Calculated properties

Task: estimate the r2SCAN result for potassium bismuth titanium oxide (KBiTi2O6) (#51).
Answer: formation enthalpy -2.7 eV/atom

Task: estimate the DD-r2SCANH with spin-orbit coupling result for thallium barium lutetium fluoride (TlBaLuF6) (#174).
Answer: calculated E_gap 5.9 eV

Q: What does HSE06 give for TlBi3O4Cl2 (#123)?
A: The calculated direct gap Eg^dir is 1.14 eV.

Q: What does r2SCAN give for the Ce-Nb-Ru compound CeNb4Ru5 (#83) (remark: the magnetic order is undecided)?
A: The magnetic moment is 0.1 μB per atom.

Task: estimate the r2SCAN result for lanthanum palladium silicide (La2Pd3Si5) (#72).
Answer: volumetric mass density 6.77 g/cm^3, energy relative to competing phases -34 meV/atom, cohesive energy per atom 5.22 eV/atom and N(EF) 0.26 per eV per atom

Task: estimate the r2SCAN result for iron beryllium germanide (Fe3Be2Ge) (#191) (remark: the magnetic order is undecided).
Answer: maximum local magnetic moment 2.14 Bohr magnetons, magnetic polarization J 0.85 T, magnitude of the spin polarisation P at the Fermi energy 49 % and E(lowest non-FM order) − E(FM) 3.6 meV per magnetic atom

Task: estimate the r2SCAN+rVV10 result for Cu4NbS4Cl (I-4).
Answer: volumetric mass density 4.46 g/cm^3, energy relative to competing phases 48 meV/atom and cohesive energy per atom 4.33 eV/atom

Task: estimate the PBE result for the Hf-V-Rh-Al compound HfVRhAl (#216).
Answer: magnetic moment 0.8 μB per atom

Q: What does HSE06 give for AgSiAsTe (#24)?
A: The calculated direct gap Eg^dir is 1.17 eV.

Task: estimate the r2SCAN+rVV10 result for Tl2GeBr4Cl2 (#44).
Answer: average volume per atom 28 Å^3/atom

Q: What does r2SCAN+rVV10 give for CoMnPN3 (#9)?
A: The average volume per atom is 10 Å^3/atom.

Q: What does PBE give for sodium ferrate(V) (Na3FeO4) (#4)?
A: The formation enthalpy is -1.4 eV/atom.

Task: estimate the r2SCAN result for scandium hafnium titanium nitride (ScHf2TiN5) (#8).
Answer: formation enthalpy -1.9 eV/atom

Q: What does r2SCAN give for WON (#14) (spin-unpolarized)?
A: The formation enthalpy is -1.2 eV/atom.

Task: estimate the r2SCAN+U result for CoGeO3 (Fdd2).
Answer: calculated direct gap Eg^dir 2.78 eV

Task: estimate the r2SCAN result for rubidium zinc antimonide (RbZnSb) (#194).
Answer: magnetic moment 0.0 μB per atom

Q: What does r2SCAN give for Rb2Co3O2(SO4)2 (#12)?
A: The volumetric mass density is 2.63 g/cm^3 and the cohesive energy per atom is 4.42 eV/atom.

Task: estimate the r2SCANh result for Hf4Sb2O13 (Ima2).
Answer: calculated E_gap 2.2 eV

Task: estimate the r2SCAN result for the Sc-Ni-Zn compound ScNi2Zn (#225).
Answer: formation enthalpy -0.4 eV/atom

Task: estimate the r2SCAN+U result for Fe3Sb4O6F6 (#160).
Answer: magnetic moment 0.0 μB per atom

Task: estimate the HSE06 result for Tl5AsS4 (#8).
Answer: calculated E_gap 1.2 eV

Q: What does HSE06 give for thallium platinum sulfide (Tl2Pt3S4) (#69)?
A: The calculated direct gap Eg^dir is 1.75 eV.

Q: What does r2SCAN give for cesium plutonium oxide (CsPuO4) (#47)?
A: The magnetic moment is 0.0 μB per atom.

Q: What does PBE give for lithium chromate (Li2CrO4) (#122)?
A: The calculated E_gap is 2.6 eV.

Task: estimate the r2SCAN result for Ba3Ti3O6(BO3)2 (P-62m).
Answer: volumetric mass density 4.99 g/cm^3, energy relative to competing phases 14 meV/atom and cohesive energy per atom 6.55 eV/atom

Q: What does HSEsol give for rubidium bismuth hafnium oxide (RbBiHf2O6) (#38)?
A: The average volume per atom is 14 Å^3/atom.

Q: What does HSE06 give for manganese iron selenide (Mn3FeSe5) (#1)?
A: The calculated E_gap is 0.2 eV.

Experimentally, SbSI (Pnma) has a density of 5.33 g/cm³ (308 K, X-ray).
Task: estimate the r2SCAN result for antimony sulfoiodide (SbSI) (#62).
Answer: volumetric mass density 4.47 g/cm^3, energy relative to competing phases 20 meV/atom and cohesive energy per atom 2.60 eV/atom

Q: What does r2SCAN give for barium uranium vanadium oxide (Ba2UVO6) (#225)?
A: The volumetric mass density is 7.50 g/cm^3, the energy relative to competing phases is -51 meV/atom and the cohesive energy per atom is 6.41 eV/atom.

Q: What does r2SCAN+U give for manganese(II) oxide (MnO) (#119)?
A: The calculated direct gap Eg^dir is 1.07 eV.

Q: What does r2SCAN+rVV10 give for barium cadmium telluride (BaCdTe2) (#122)?
A: The volumetric mass density is 5.67 g/cm^3 and the cohesive energy per atom is 3.34 eV/atom.

Q: What does r2SCAN give for SrCd2 (Imma)?
A: The volumetric mass density is 5.98 g/cm^3, the energy relative to competing phases is -75 meV/atom and the N(EF) is 0.59 per eV per atom.